YGaO3 [R-3c] by SevenNet-l3i5 (machine-learned potential) => volume 11 Å³/atom
PdNi2(001) surface [C2/c], 10.5 Å film by vdW-DF => work function 5.0 eV
ordered AlP0.8As0.2(100) surface [I-4], 4.4 Å film by HSE06@PBE => electron affinity 4.9 eV
chalcopyrite copper gallium disulfide(110) surface, 5.6 Å film by PBEsol+D3 (remark: doubtful: it includes the strain energy of another functional's geometry) => surface energy 0.9 J/m2